Computed values

1. AlN, oxygen in an interstitial position (Oᵢ), charge -1, spin 1/2, about Cs symmetry, nucleus: Al with 1 O at 1.73 Å and 3 N at 1.88 Å, 3.14 Å from the atom with the most spin: DD-PBE0 on HSE06 geometries (remark: this charge is never the stable one) quadrupole coupling eQVzz/h of ²⁷Al 11.0 MHz, net spin on the atom (in its Voronoi cell) 0.000 electrons